Calculated properties

Niobium replacing titanium (Nb_Ti) in TiGeO₄ in C2/c, No. 15 (on 1 of 4 sublattice sites) was studied in PBEsol (remark: doubtful: it relaxed to a cell whose proportions differ from the given one's by over 8%), where its theoretical largest spacing between adjacent energy levels near the Fermi level equals 2.669 eV and its theoretical highest occupied to lowest unoccupied eigenvalue gap equals 0.000 eV.
Within PBEsol, the neutral indium self-interstitial (Inᵢ) in ZB InAs (32 atoms/cell) is found to have a max. displacement of host atoms of 0.148 Å.